Computed values

| compound | case | method | remark | solution energy (taking up monoclinic ZrO2 and giving off rutile TiO2) [eV per Zr] | ΔE<sub>vac</sub>(doped) − ΔE<sub>vac</sub>(undoped) with ΔE<sub>vac</sub> taken as dopant-side face minus far face [eV] |
|---|---|---|---|---|---|
| a free-standing (110) film of 6 cation layers cut from rutile (P42/mnm) TiO2 | 2×1 cell, bare, doped with 1 Zr for Ti per 38 Å² cell, dopants in the outermost cation layer | r²SCAN+rVV10 | not checked against measurements | 0.766 | -0.33 |